Calculated properties

Compound	Symmetry	Method	Remark	Heat of formation [eV per atom]
RhSn₂	No. 225	r2SCAN+rVV10	-	-0.45
Na₃IF₂	No. 164	PET-MAD-S 1.6 (machine-learned potential)	-	-2.32
MgZnHg₂SeTe₃	No. 25	r²SCAN	-	-0.51
RbCs₂Bi	No. 225	LDA	-	-0.40
GaAl₃P₃As	No. 6	PBEsol	-	-0.49
PbSn₃Te₄	No. 65	PBEsol	-	-0.31
Cd4SeO3	Cm	PBEsol	-	-0.84
CsTlK₂I₄	No. 10	SevenNet-l3i5 (machine-learned potential)	-	-1.40
YW2B6	P6/mmm	optB86b-vdW	-	-0.34
Ta₂PdRh₃Al₂	No. 107	r²SCAN	-	-0.81
TiMnNiAl	No. 216	PET-OMat-S (machine-learned potential)	-	-0.44
α-Zn₃V₂O₈	-	PBEsol	-	-1.97
YNbO₄	No. 141	TPSS	doubtful: it includes the strain energy of another functional's geometry	-2.98
Pb₃GeSe₄	No. 166	PET-MAD-S 1.6 (machine-learned potential)	-	-0.53
Ni₅In	No. 65	r²SCAN	-	0.00
CaAg₂Ga	No. 166	r2SCAN-L	-	-0.22
In₂Al₃P₂Sb₃	No. 160	AM05	doubtful: it includes the strain energy of another functional's geometry	-0.13
NiW₃B₄	No. 8	HSE06	-	-0.28
VAuGa	No. 189	LDA	not the ground state; doubtful: it includes the strain energy of another functional's geometry	0.05
ordered YTe₀.₅S₀.₅	No. 160	HSE06	-	-1.92
CsCuI₂	No. 129	optB86b-vdW	-	-1.08
HfZrPtTe4S2	Cm	HSE06	doubtful: it includes the strain energy of another functional's geometry	-0.84
HfPd₄Au	No. 216	HSE06	-	-0.53
Y₃LuAl₄	No. 229	HSE06	-	-0.47